Simulation summary

KTb(C2O4)(SO4)·H2O (P21/c) / r2SCAN+rVV10 / mean Bader atomic volume of potassium 19.6 Å³ / mean Bader atomic volume of terbium 13.2 Å³ / mean Bader atomic volume of hydrogen 1.6 Å³ / mean Bader atomic volume of carbon 4.2 Å³ / mean Bader atomic volume of sulfur 3.5 Å³ / mean Bader atomic volume of oxygen 15.1 Å³
La2NiPd3Ga4 (P-4m2) / r2SCAN (remark: elastically unstable) / ρ_calc 8.11 g/cm3